1. Na1 Sb1 Se2 (C2/c): r²SCAN+rVV10 mean electron effective mass 0.27 electron masses